Compound	Symmetry	Case	Functional	Remark	Specific surface energy [J/m2]
trigonal RhPd2	P-3m1, No. 164	(0001) surface plane, film thickness 13.5 Å	MACE-MPA-0 (machine-learned potential)	-	1.3
tetragonal YTeF	P4/nmm, No. 129	(100) surface plane, film thickness 12.2 Å	PET-MAD-S 1.6 (machine-learned potential)	-	0.5
orthorhombic tantalum pentoxide (Ta2O5)	Pmmn, No. 59	(100) surface plane, film thickness 5.8 Å	DFT-PBE	doubtful: it includes the strain energy of another functional's geometry	0.7
monoclinic HfTiSi2	P21/m, No. 11	(010) surface plane, film thickness 5.6 Å	DFT-PBE	-	1.8
NiO	Fm-3m	(001) surface, 4.1 Å film	LDA+U	not the ground state	1.2
hexagonal BaSn5	P6/mmm, No. 191	(11-20) surface plane, film thickness 10.7 Å	PET-OMAD-S (machine-learned potential)	-	0.4
orthorhombic WMoSi4	Cmme, No. 67	(110) surface plane, film thickness 5.9 Å	PET-OMat-S (machine-learned potential)	-	2.4
monoclinic Y2Sc2InN5	C2/m, No. 12	(100) surface plane, film thickness 9.4 Å	PET-OMat-S+D3(BJ) (machine-learned potential)	-	3.0
hexagonal TaW2N3	P-62m, No. 189	(10-10) surface plane, film thickness 8.6 Å	DFT-PBE	doubtful: it includes the strain energy of another functional's geometry	1.9
Mg2ZnSi2	P2/c	(001) surface, 16.7 Å film	DFT-PBE	doubtful: it includes the strain energy of another functional's geometry	0.8
AuCu4Al5	Cm	(010) surface, 6.2 Å film	BLYP	doubtful: it includes the strain energy of another functional's geometry	0.8
monoclinic CuAu	C2/m, No. 12	(010) surface plane, film thickness 13.7 Å	DFT-PBE	-	1.1
rhombohedral Mg2CdZnO4	R-3m, No. 166	(11-20) surface plane, film thickness 6.1 Å	PBE+D3(BJ)	doubtful: it includes the strain energy of another functional's geometry	2.0
trigonal PbSiGe2	P3m1, No. 156	(11-20) surface plane, film thickness 6.2 Å	optB88-vdW	-	0.5
MgCdS2	P3m1	(11-20) surface, 8.2 Å film	PET-MAD-S 1.6 (machine-learned potential)	-	0.5
C54 titanium disilicide	Fddd, No. 70	(001) surface plane, film thickness 6.4 Å	PET-MAD-S 1.6 (machine-learned potential)	-	2.0